DFT (r2SCAN) run on TiVB₂ (#11), 4/4 SL finished: average bond length from V to its 7 closest atoms = 2.294 Å, average bond length from Ti to its 7 closest atoms = 2.341 Å